r2SCAN run on excess bromine atom in a-Ru₅₀Ta₅₀, in one cell, at the highest saddle of the easiest endless path, with nearby atoms Ru 2.33, Ta 2.39, Ta 2.50, Ru 2.61, Ru 2.71, Ta 2.74, Ta 2.77, Ta 2.85 Å away, without zero-point energy (remark: not checked against measurements; the chain of hops may not join up in DFT; for H in metallic glasses such barriers are mostly above the measured ones; a learned potential made the glass) finished: activation energy of permeation (per atom, from Br2 gas) = 4.17 eV
r2SCAN run on excess chlorine atom in a-W₂C, in one cell, at the highest saddle of the easiest endless path, with nearby atoms W 2.28, W 2.35, W 2.35, W 2.40, C 2.41, C 2.48, W 2.88 Å away, without zero-point energy (remark: not checked against measurements; for H in metallic glasses such barriers are mostly above the measured ones; a learned potential made the glass) finished: activation energy of permeation (per atom, from Cl2 gas) = 5.06 eV
r2SCAN run on excess carbon atom in a-W₃₆Si₁₄N₅₀, single supercell, highest saddle of the minimax percolating path, d(N) = 1.29 Å, d(W) = 2.18, 2.28 Å, ZPE-uncorrected (remark: not checked against measurements; the glass itself settled at a saddle, which makes this unsure; for H in metallic glasses such barriers are mostly above the measured ones; a learned potential made the glass) finished: activation energy of permeation (per atom, from diamond) = 3.04 eV
r2SCAN run on excess nitrogen atom in a-W₆₄B₂₀N₁₆, in one cell, at the highest saddle of the easiest endless path, with nearby atoms B 1.47, B 1.48, W 2.13, W 2.14, W 2.31 Å away, without zero-point energy (remark: not checked against measurements; exchange with the host's own atoms wasn't searched, and may be easier; for H in metallic glasses such barriers are mostly above the measured ones; a learned potential made the glass) finished: activation energy of permeation (per atom, from N2 gas) = 1.47 eV, activation energy of diffusion = 2.28 eV
RPBE on rescaled r2SCAN geometries run on excess oxygen atom in a-W₆₄B₂₀N₁₆, single cell, highest saddle point on the lowest-barrier percolation path, W neighbors at 1.93, 1.98 and 2.10 Å, no ZPE correction (remark: not checked against measurements; for H in metallic glasses such barriers are mostly above the measured ones; a learned potential made the glass) finished: activation energy of permeation (per atom, from triplet O2 gas) = -0.13 eV, activation energy of diffusion = 2.19 eV
PBEsol on rescaled r2SCAN geometries run on excess boron atom in a-Al₆₀Ti₄₀, in one cell, at the highest saddle of the easiest endless path, with nearby atoms Al 2.13, Al 2.18, Ti 2.23, Ti 2.46, Ti 2.55, Ti 2.58 Å away, without zero-point energy (remark: not checked against measurements; a learned potential made the glass) finished: activation energy of permeation (per atom, from α-rhombohedral B) = 1.29 eV
RPBE on rescaled r2SCAN geometries run on excess fluorine atom in a-W₂C, single cell, highest saddle point on the lowest-barrier percolation path, W neighbors at 1.98, 2.07 and 2.11 Å, no ZPE correction (remark: not checked against measurements; the search's rougher settings may have chosen the wrong site or path; the chain of hops may not join up in DFT; for H in metallic glasses such barriers are mostly above the measured ones; a learned potential made the glass) finished: activation energy of permeation (per atom, from F2 gas) = 1.39 eV
PBEsol on rescaled r2SCAN geometries run on excess nitrogen atom in a-W₄N, one cell, highest saddle on the easiest endless route, nearby W at 1.96, 2.00, 2.04, 2.12 Å, excluding ZPE (remark: not checked against measurements; exchange with the host's own atoms wasn't searched, and may be easier; for H in metallic glasses such barriers are mostly above the measured ones; a learned potential made the glass) finished: activation energy of permeation (per atom, from N2 gas) = 0.17 eV, activation energy of diffusion = 1.74 eV
RPBE on rescaled r2SCAN geometries run on excess sulfur atom in a-TiSi, averaged over cells, excluding ZPE (remark: not checked against measurements; one hop may have a higher saddle; an unconverged hop may be higher; for H in metallic glasses such barriers are mostly above the measured ones; a learned potential made the glass) finished: activation energy of permeation (per atom, from triplet S2 gas) = 0.75 eV
r2SCAN run on an extra C atom in amorphous Ti42C17N41, in one cell, at the highest saddle of the easiest endless path, with nearby atoms C 1.36, Ti 2.00, Ti 2.01, Ti 2.22 Å away, without zero-point energy (remark: not checked against measurements; the glass itself settled at a saddle, which makes this unsure; an unconverged hop may be higher; exchange with the host's own atoms wasn't searched, and may be easier; for H in metallic glasses such barriers are mostly above the measured ones; a learned potential made the glass) finished: activation energy of permeation (per atom, from diamond) = 3.43 eV
PBEsol on rescaled r2SCAN geometries run on excess carbon atom in a-Ti₄₇N₃₃O₂₀, in one cell, at the highest saddle of the easiest endless path, with nearby atoms N 1.89, Ti 2.02, N 2.04, Ti 2.08, Ti 2.16, Ti 2.22, Ti 2.58 Å away, without zero-point energy (remark: not checked against measurements; an unconverged hop may be higher; for H in metallic glasses such barriers are mostly above the measured ones; a learned potential made the glass) finished: activation energy of permeation (per atom, from diamond) = 3.82 eV
RPBE on rescaled r2SCAN geometries run on excess boron atom in a-TaN, averaged over cells, excluding ZPE (remark: not checked against measurements; for H in metallic glasses such barriers are mostly above the measured ones; a learned potential made the glass) finished: activation energy of permeation (per atom, from α-rhombohedral B) = 2.42 eV
r2SCAN run on an extra Br atom in amorphous Ta2N, in one cell, at the highest saddle of the easiest endless path, with nearby atoms Ta 2.47, Ta 2.51, Ta 2.52, Ta 2.56, Ta 2.58, Ta 2.76 Å away, without zero-point energy (remark: not checked against measurements; for H in metallic glasses such barriers are mostly above the measured ones; a learned potential made the glass) finished: activation energy of permeation (per atom, from Br2 gas) = 4.50 eV
RPBE on rescaled r2SCAN geometries run on excess carbon atom in a-Ta₇₅Si₂₅, averaged over cells, excluding ZPE (remark: not checked against measurements; for H in metallic glasses such barriers are mostly above the measured ones; a learned potential made the glass) finished: activation energy of permeation (per atom, from diamond) = 0.80 eV
RPBE on rescaled r2SCAN geometries run on excess sulfur atom in a-MoN, one supercell, saddle-point configuration of the least-barrier path connecting periodic images, distances to N 1.91 Å and to Mo 2.31, 2.33, 2.33, 2.61, 2.90 Å, classical (no ZPE) (remark: not checked against measurements; for H in metallic glasses such barriers are mostly above the measured ones; a learned potential made the glass) finished: activation energy of permeation (per atom, from triplet S2 gas) = 2.54 eV
RPBE on rescaled r2SCAN geometries run on excess helium atom in a-WSi₂, averaged over cells, excluding ZPE (remark: not checked against measurements; for H in metallic glasses such barriers are mostly above the measured ones; a learned potential made the glass) finished: activation energy of permeation (per atom, from He gas) = 3.78 eV
RPBE on rescaled r2SCAN geometries run on excess carbon atom in a-WN, in one cell, at the highest saddle of the easiest endless path, with nearby atoms W 1.92, N 1.94, W 1.98, W 2.14 Å away, without zero-point energy (remark: not checked against measurements; a cell of the glass isn't fully settled; the settled glass's own saddles weren't calculated, which makes the barrier unsure; for H in metallic glasses such barriers are mostly above the measured ones; a learned potential made the glass) finished: activation energy of permeation (per atom, from diamond) = 2.92 eV
PBEsol on rescaled r2SCAN geometries run on an extra C atom in amorphous Mo2C, in one cell, at the highest saddle of the easiest endless path, with nearby atoms C 1.41, Mo 2.05, Mo 2.07, Mo 2.08, Mo 2.60 Å away, without zero-point energy (remark: not checked against measurements; exchange with the host's own atoms wasn't searched, and may be easier; for H in metallic glasses such barriers are mostly above the measured ones; a learned potential made the glass) finished: activation energy of permeation (per atom, from diamond) = 2.22 eV, activation energy of diffusion = 2.34 eV
r2SCAN run on excess carbon atom in a-Ru₃₇Ta₃₇N₂₆, in one cell, at the highest saddle of the easiest endless path, with nearby atoms Ru 1.86, Ru 1.87, Ta 2.10, Ru 2.18 Å away, without zero-point energy (remark: not checked against measurements; an unconverged hop may be higher; for H in metallic glasses such barriers are mostly above the measured ones; a learned potential made the glass) finished: activation energy of permeation (per atom, from diamond) = 1.92 eV, activation energy of diffusion = 2.15 eV